{"compound": "Sc₉Ga₃O₂", "space_group": "#164", "system": "neutral vacant Sc site (Va_Sc) (14-fold site), 28-atom cell, chemical potentials of the pure elements", "method": "r²SCAN+SOC", "remark": "doubtful: it includes the strain energy of another functional's geometry", "defect formation enthalpy ΔH_f [eV]": 1.02}
{"compound": "Ba₂Ir₂BGe₂ (010) surface", "space_group": "#12", "system": "8.6 Å thick", "method": "r2SCAN", "DOS within ~0.2 eV of E_F [states/eV per atom]": 0.450}